Simulation summary

| compound | symmetry | system | method | remark | result |
|---|---|---|---|---|---|
| Cd₃Mg₂S₄Se | Imm2 | - | HSE06 | - | calculated band gap 1.36 eV |
| K₃NaFe₂O₈ | P-3m1 | substitutional Ru on the Fe site, 1 in 6 | HSE06 | doubtful | calculated max. energy gap near EF 2.062 eV |
| Ca2LaNbO6 | Pc | Cl substituting for O (site 6 of 6), 1 in 24 | r²SCAN+rVV10 | - | substitution energy 3.28 eV |
| La2Ir3CoSi4 | P-4m2 | Ba substituting for La, 1 in 6 | r2SCAN | - | D(E) averaged from about 0.4 eV below to about 0.4 eV above EF 0.464 states/eV per atom |